p(2×2)-reconstructed Si(100) (initially bare, buckled dimers) after an uptake of 13.5 F atoms nm⁻², one impact of a neutral 5 eV Cl atom, θ = 0°, impact point 0.1 Å from the uppermost Si atom, impact parameters 1.30 Å and 1.50 Å to two F atoms at +0.8 Å and +0.6 Å relative to the top, Ts = 0 K | r²SCAN (remark: not checked against measurements; one trajectory, not a mean) | net energy change after the Cl impact: relaxed slab with the Cl plus whatever left it at rest, minus pristine slab plus free Cl -2.24 eV